{"formula": "tetragonal CHN", "case": "at 1.5 GPa", "xc": "vdW-DF-C09", "volume [Å³ per atom]": 10.4}
{"formula": "InO4Sb", "sg": "Cmcm", "xc": "MACE-MPA-0 (machine-learned potential)", "volume [Å³ per atom]": 15.2}
{"formula": "AlAs2B", "sg": "P-4m2", "xc": "WC", "volume [Å³ per atom]": 18.0}
{"formula": "Ag2LiS4Sb", "sg": "I-4", "xc": "HSE06", "volume [Å³ per atom]": 23.5}